Calculated properties

At the r2SCAN+D4 level, the tantalum niobium telluride Ta7Nb6Te26 [R-3c, no. 167] shows a formation enthalpy of -0.4 eV/atom. At the r²SCAN level, Ti5Re3OsPd [P4mm] shows a formation enthalpy of -0.6 eV/atom. According to r²SCAN, SrLa2Rh4As4 [Pmmm] has a formation enthalpy of -1.1 eV/atom. According to r2SCAN+rVV10, Sc5B8Bi2 [P-6m2, no. 187] has a formation enthalpy of -0.8 eV/atom.